First-principles data

monoclinic CrTiN2 (Cm, #8) / OFR2 / density of states within about 0.4 eV of the Fermi energy: 0.374 states/eV per atom / maximum spin magnetic moment on a single atom: 2.168 Bohr magnetons
Ti3Pd4 (I4/mmm) / EAM (force field) (remark: doubtful: the cell is unstable against strain in DFT) / bulk modulus B_0: 143 GPa